Computed values

compound  functional  remark  theoretical gap without tail states [eV]
As18Se14.8S67.2 glass (at.%)  HSE06 hybrid DFT  a learned potential made the glass  2.83